Hf₂ZrVN₄ (No. 47) by GGA-PBEsol → total magnetic moment per atom 0.14 Bohr magnetons per atom
NiGa₂S₄ (No. 12), -1.5% uniaxial strain along [010] by PBE0 → total magnetic moment per atom 0.00 Bohr magnetons per atom
Ba₂CaRuSe₆ (No. 87) by HSE12s → total magnetic moment per atom 0.00 Bohr magnetons per atom
Zr₂MnVPt₄ (No. 65) by GGA-PBEsol (remark: doubtful) → total magnetic moment per atom 0.27 Bohr magnetons per atom